Simulation summary

Crystal, Space group, System, Functional, Remark, Result, observed
an extra W atom in porous organosilicate glass (SiCOH) with two methyl groups to three Si, -, "charge +1, mean over cells", HSE06 on r2SCAN geometries, not checked against measurements; the glass is a bond-switching model; a saddle is unconfirmed; an electronic state is unsure; a lower path may be missing, barrier to diffuse 10 Å from its lowest-energy site 2.58 eV, -
(110)-oriented tungsten with a clean surface, -, "etch step CF4(g) → CF2 (on 1 W) + 2 F (each on 1 W) (CF4 breaking its C-F bond), periodic surface cell, 1.13 nm² in area", RPBE//r2SCAN+rVV10, not checked against measurements, "activation energy Ea, referenced to the adsorbed state 1.27 eV; transition-state energy relative to the separated reactants 1.41 eV; barrier height for the reverse reaction 3.31 eV; highest overall barrier between any state and a later state on the energy profile 1.41 eV", -
reaction Hf(CH2)(CH3)Cp2* → Hf(CH3)Cp2* + CH2* on Hf/N-terminated HfN(100), -, -, harmonic transition-state theory on rev-vdW-DF2, this method missed its lab check on barriers, "log10 of the forward rate constant in s⁻¹ at 200 °C -0.8; log10 of the forward rate constant in s⁻¹ at 300 °C 1.4; log10 of the forward rate constant in s⁻¹ at 400 °C 2.9; log10 of the reverse rate coefficient in s⁻¹ per surface site at 300 °C, for unit coverages of the reacting species 5.1", -
clean monoclinic ZrO2(-111) surface, -, "F atom (bonded to 3 Zr of the surface) of reacted CF2 (split into CF (on O and Zr) and F (on Zr)), surface concentration Γ = 0.75 nm⁻²", PBEsol ΔSCF on r2SCAN+rVV10 geometries, "its lab check passed, but had no case like this; other products may be lower", BE(F 1s) relative to E_vac of the surface prior to adsorption (single-line experimental calibration) 689.02 eV, -
Al6Re, "Cmcm, #63", "(C_i–V_Al) defect complex, vacant Al 8g position", r2SCAN meta-GGA, -, relaxation volume V_rel calculated with a supercell of 224 lattice sites 3.9 Å3; distance from the point-defect atom to the closest rhenium atom 1.97 Å; distance from the C defect atom to the center of the vacant site 2.03 Å, -
"thermal ALD of Ni on Ni(111) from Ni(tmeda)Cl2, then Si2H6", -, "doses: 10 Pa for 2 s then 100 Pa for 10 s, with 5 s purges, tmeda: tetramethylethylenediamine", a mean-field microkinetic model on rev-vdW-DF2 (worse than guessing on published processes), "this model missed its lab check; the model has no sink for the precursor's carbon, so any that stays limits growth; some by-products' volatility is assumed; no growth of Ni, with solid SiC favoured; that may be false, as this functional puts deposition too far uphill; a gap in growth may be false, as a full layer can jam in the model", net number of Ni atoms deposited per unit area per cycle at 300 °C 0.055 atoms/nm², -
β-PbF2(111), -, "reaction Pb* + F* + H(Me2amd)(g) → Pb(Me2amd)* + HF(g) (Me2amd = N,N'-dimethylacetamidinate) at a top Pb atom (originally bonded to 7 F), 1.35 nm² cell", ωB97M-V//r2SCAN+rVV10, not checked against measurements; may include a rearrangement of the surface, energy change on ligand uptake 0.74 eV, -
fifth transition state in the aqueous cleavage of the Si-N bond of Si(NH2)F2-N(SiH3)2 (a cluster model of silicon nitride) by H2F3⁻, -, "3 further explicit waters, etchant at 1 mol/L, associative path; at this point: Si-N breaks", B3LYP-D4/C-PCM, -, d(Si–N) for the bond to the leaving group 3.162 Å; imaginary frequency magnitude 48 cm⁻¹, -
saddle point for the gas-phase NbF5 + PH3 → Nb(PH2)F4 + HF protonolysis reaction, -, singlet PES, ωB97X-D3(BJ), -, r(H–F) for the bond being formed 1.16 Å; Mayer bond order of the forming H-F bond 0.45, -
hexagonal La2O3, -, "(Si_La–H_i) defect complex, charge +1, spin 1/2, about C1 symmetry, nucleus: La with 7 O at 2.34 to 2.75 Å, 6.74 Å from the atom with the most spin", HSE06 hybrid DFT, "hardly checked against measurements for such a metal; this charge is never the stable one; probably depends on the cell's size; the orbital term is left out, and may be large; the isotropic part lacks core polarization", smallest-magnitude principal value of the ¹³⁹La hyperfine tensor 23.8 MHz; middle eigenvalue of the ¹³⁹La hyperfine interaction tensor (ordered by absolute value) 24.7 MHz; eigenvalue of the ¹³⁹La hyperfine interaction tensor with the largest absolute value 25.1 MHz, -
amorphous InGaZnO_x (In/Ga/Zn molar ratio 5/1/6), -, "O atom (bonded to 3 In; 2.62 Å from the defect) at interstitial H (charge -1; as H on metal; nearest metals In at 1.8 Å, In at 1.9 Å, In at 2.8 Å, Ga at 3.1 Å and In at 3.5 Å)", HSE06 on r2SCAN geometries, such values missed their lab check; a learned potential made the glass; usually not the lowest form at this charge; includes a lasting rearrangement of the glass, C_Q(¹⁷O) 4.19 MHz, -
diamond cubic Si, -, "point defect Sr_Si, defect charge +1, spin moment 1 μB, off-site Sr configuration, scattering by free carriers excluded", PBEsol (partly with r2SCAN force constants) + T-matrix and Boltzmann transport, "the same calculation in r2SCAN missed its lab check on dopants that give free carriers; leaves out scattering by the defect's spin or reorientation; rough, as it's largely extrapolated to long waves; rough, as its spin state depends on the k-points; rough, as an atom is too loosely held to be harmonic; rough, as it relaxed to another structure than r2SCAN's; that move may be an artifact of one k-point; sensitive to a small gap between the defect's levels", "κph (T = 300 K, n_def = 1 × 10²¹ cm⁻³) 7.00 W/mK", -
a-Al2O3 on a-In3GaZn2O8, -, O atom (bonded to 3 Al at 1.75 to 1.86 Å; 2.6 Å from the defect's centre; 4.9 Å into the amorphous Al2O3 from the interface) at an O vacancy with added H (charge +3; 4.7 Å into the amorphous Al2O3 from the interface) in a stack, PBEsol ΔSCF on HSE06 geometries, atoms' shifts narrowly missed their lab check; one small model of the interface; includes a wider rearrangement of the stack; atoms move off their sites; the passivant doesn't stay bonded at the defect, O 1s chemical shift from the average binding energy in the bulk-like region of the amorphous Al2O3 in the absence of the defect 1.33 eV; O 1s initial-state shift with respect to the average binding energy in the interior of the amorphous Al2O3 without the defect 1.25 eV; final-state shift ΔEFS(O 1s) vs. the mean line inside a-Al2O3 without the defect 0.08 eV, -
C, Fd-3m, "Co on C's site, net spin 1 μB at charge 0 and 2 μB at charge -1", r2SCAN meta-GGA, "the carrier changes its orbital on the way; such barriers missed their lab check, and real ones can be far lower", "nonradiative electron capture barrier in the Marcus approximation, charge state 0 before capture 1.77 eV", -
polar orthorhombic (Pca21) HfO2 with Lu on 6.25% of the cation sites and compensating vacancies on 1.56% of the O sites, -, "(111) layer under equibiaxial strain of 0%, one Hf30Lu2O63 special quasi-random cell, domain-wall-free switching through Pbcm with oxygen displaced across the cation layers", DFT (PBEsol), not checked against measurements, "ferroelectric switching barrier 169.7 meV per formula unit; relative energy of the reversed state (initial state = 0, dopants not redistributed) 2.4 meV per formula unit; Psp (half the switching charge along c) 67.0 μC/cm2", -
"isolated Ni(ads) on biaxially strained Ta(110) (ε = −3%, compressive)", -, -, r2SCAN+rVV10, -, "shortest interatomic distance to Ta at the equilibrium adsorption site (lowest in energy) 2.43 Å; adsorption height at the most stable site, measured from the clean surface's topmost atom 1.76 Å; Bader charge at the preferred adsorption site -0.63 e; adatom local spin magnetic moment, magnitude, by Hirshfeld analysis at the energetically most favourable site 0.00 Bohr magnetons", -
"Gd-doped m-HfO2 (P21/c), 12.5 cat% Gd, with 3.12% compensating O vacancies", -, "in-plane lattice fixed to the polar phase's (001) plane at 0% biaxial strain, most stable orientation of this phase, one Hf28Gd4O62 special quasirandom structure", HSE06 on r2SCAN+rVV10 geometries, not checked against measurements, energy referenced to the polar Pca21 film -27.2 meV per formula unit, -
lone Pb ad-atom on Rh(111), -, -, RPBE, the same calculation in r2SCAN+rVV10 missed its lab check on barriers, lowest hopping diffusion barrier 0.074 eV, -
wurtzite AlN, "P63mc, #186", "(Hf_Al–Zn_Al) defect complex, ground-state configuration in each charge state", DD-r2SCAN, not checked against measurements, "relaxation volume in charge state 0 11.4 Å3; slope of the defect formation energy versus biaxial strain in the (001) plane (tensile positive) for charge state 0 -292 meV/%; minimum ∂E_form/∂ε over orientations, uniaxial tension along [100] with lateral relaxation, charge state 0 -105 meV/%; rate of change of the formation energy with uniaxial-stress tensile strain along [100], q = 0, highest value over orientations -102 meV/%", -
cleavage of the W–O bond by aqueous HF2⁻ in the WO2(OH)-OWO2OH cluster model of WO3, -, "explicit solvation by 3 further H2O, 1 mol dm⁻³ etchant, mechanism in which the metal first coordinates the new ligand", r2SCAN-D4/SMD//B3LYP-D4, "this method missed its lab check; the metal has fewer neighbors than in many solids, so may react far more easily than its film; the metal may hold too few waters; ωB97M-V's barriers on metals are below measured ones; forms with a further bridge, which can be much lower, were left out", Gibbs free energy barrier at 25 °C (largest rise from the reactants or any preceding minimum) 52.6 kJ/mol; per-bond log10 TST rate (rate in s⁻¹) for 1 M etchant at T = 25 °C 3.6, -
AuAl2, "Fm-3m, #225", point defect Mg_Au, PBEsol on r2SCAN geometries, not checked against measurements, heat of solution of magnesium (references: bulk Mg and bulk Au) 3.08 eV, -
In-Ga-O in the amorphous phase (In:Ga at. ratio 3:1), -, "O atom (neighbours In at 2.07 Å (which has 6 O), In at 2.09 Å (6 O), In at 2.19 Å (6 O)), pristine, quenched model 8, 1 eV broadening, energies calibrated against the measured ZnO peak", r2SCAN with half a core hole, not checked against measurements; a learned potential made the glass, O K-edge σ_abs at peak 1 of 4 0.95 Mb; O K-edge absorption cross section at the 2nd of 4 peaks 0.81 Mb; O K-edge absorption cross section at the 3rd of 4 peaks 0.49 Mb; O K-edge absorption cross section at the 4th of 4 peaks 0.46 Mb, -
clean (2×2)-reconstructed InN(000-1) with indium adatoms, -, "reaction CH4(g) → CH3* + H* (dissociative adsorption; CH3 goes to the In adatom and H to the N rest atom) at an adatom and the nearest rest atom (bare In and bare N), slab model with a 1.30 nm² lateral cell", rev-vdW-DF2//r2SCAN+rVV10, r2SCAN+rVV10 missed its lab check on barriers; a spin crossing wasn't calculated, "Ea (relative to the adsorbed state) 0.58 eV; transition-state energy relative to the separated reactants 0.42 eV; reverse activation barrier Ea(rev) 2.44 eV; energetic span δE, max(Ej − Ei) with state j after state i 0.58 eV", -
4H-SiC, "P63mc, #186", "(Ti_Si–N_i) defect complex, 4H polytype, charge +2, spin 1/2, on the quasi-cubic site of Si, about Cs symmetry, nucleus: C with 3 Si at 1.85 to 1.87 Å and 1 Ti at 1.96 Å, 2.71 Å from the atom with the most spin, mean of 2 alike", r2SCAN on HSE06 geometries, in a test radical the isotropic part was over 25% off the all-electron value, A_iso(¹³C) 13.0 MHz; ¹³C anisotropic hyperfine parameter b (A∥ = a + 2b) 4.02 MHz, -
"Cl-doped ZnTe (F-43m, 2.8×10²⁰ cm⁻³, 1.56% of Te sites substituted)", -, "neutral dopants in a periodic supercell, lattice constants fixed at the undoped r2SCAN+rVV10 values, without SOC", LAK on r2SCAN geometries, the same calculation in HSE06 missed its lab check; the band is ill-defined at some k-points; the sampled k-points may miss some valleys, optical effective mass of electrons m*_opt 0.237 mₑ; intraband plasma frequency 1.27 eV, -
SiH3–H bond-breaking step SiH4* → SiH3* + H* on Si-terminated Mo3Si(110) with 3.7 N(CH3)2 nm⁻² preadsorbed, -, slab area 1.35 × 10⁻¹⁴ cm² per cell, optB88-vdW//rev-vdW-DF2, "not checked against measurements; the layer rearranges into a higher form than its reference, and a lower one may exist; the search may have missed a lower arrangement of the layer", "energy change of the surface reaction, each species adsorbed on its own 0.37 eV", -
Ga_Hf point defect close to the interface of amorphous HfO2 on amorphous In3GaZn2O8, -, "5.8 Å from interface 2 in a-HfO2, coordinated by 6 O", HSE06 hybrid DFT, one site in one model; a metastable level; involves a charge at which the stack's own anions bond to each other; this method missed its lab check; includes rebonding, "mass-weighted atomic displacement on charge capture or emission, ΔQ (+1/0) 11.8 amu^½ Å", -
Ga-Zn-O in the amorphous phase (Ga:Zn at. ratio 2:1), -, "O atom (neighbours Ga at 1.80 Å (which has 4 O), Ga at 1.83 Å (4 O), Zn at 2.22 Å (5 O); 3.14 Å from the defect) at an O vacancy holding one H (charge +1; as H on metal; the missing O was bonded to 3 Ga; nearest metals Ga at 1.8 Å, Ga at 1.9 Å, Ga at 2.8 Å, Ga at 3.5 Å and Ga at 3.7 Å)", r2SCAN meta-GGA, "not checked against measurements; a learned potential made the glass; includes a lasting rearrangement of the glass; without the cell's charged background, about 0.2 eV higher per unit of positive charge; with the core hole its sign may differ", "initial-state contribution to the O 1s binding energy shift from the average over O atoms in the defect-free film -0.19 eV; O 1s binding energy shift without final-state effects, relative to the same atom in the absence of the defect -0.31 eV", -
alpha-Ge, -, "point defect Y_Ge, at the measured lattice, charge 0, spin 1/2, about C3v symmetry, nucleus: Y with 10 Ge at 2.69 to 3.58 Å, part of the defect, 3.58 Å from the atom with the most spin", HSE06 hybrid DFT, this charge is never the stable one; probably depends on the cell's size; sensitive to the k-mesh; the isotropic part lacks core polarization, ⁸⁹Y Fermi contact coupling a_iso -50.6 MHz; ⁸⁹Y uniaxial hyperfine constant (A∥ − a_iso)/2 -1.25 MHz, -
amorphous InGaZnO_x (In/Ga/Zn molar ratio 1/2/1), -, "O atom (bonded to 1 In, 2 Ga and 1 Zn; 3.01 Å from the defect) at an O vacancy (charge +2; the missing O was bonded to 1 In, 1 Ga and 1 Zn; nearest metals Ga at 1.9 Å, Zn at 2.1 Å, In at 3.0 Å, In at 3.1 Å and In at 3.4 Å)", r2SCAN meta-GGA, "not checked against measurements; a learned potential made the glass; the structure isn't a minimum in HSE06; includes a lasting rearrangement of the glass; without the cell's charged background, about 0.2 eV higher per unit of positive charge; with the core hole its sign may differ", "initial-state contribution to the O 1s binding energy shift from the average over O atoms in the defect-free film 0.71 eV; O 1s binding energy shift without final-state effects, relative to the same atom in the absence of the defect -0.09 eV", -
α-cristobalite SiO2(101) slab bearing 4.9 single silanols (≡Si-OH) per square nanometer of surface, -, "band of the O-H stretch of hydrogen-bonded OH bonded to Si (the lower in wavenumber of 2 such; one mode per cell) at the reacting site after the step Al-O-H* + Hf(NMe2)4 → Al-O-Hf(NMe2)3* + HNMe2 (earlier: AlMe3 monomer binds at O-H and loses Me as CH4, then H2O replaces the grafted group's Me with OH, releasing CH4 (twice)), computational cell 1.6 nm² in area", r2SCAN+rVV10, the product may have lower forms, average interatomic distance in the bonds that stretch 1.062 Å; longitudinal Cartesian force constant between the bonded atoms 16.1 eV/Å²; H···N hydrogen bond distance 1.55 Å, -
Mg(01-12) surface, "P63/mmc, #194", "slab: 16.9 Å, cut: stepped, 2D cell: 3.17 Å × 15.06 Å", r2SCAN meta-GGA, -, work function φ 3.7 eV, "Mg (phase not stated): work function 3.66 eV (relatively uncertain value, photoemission)"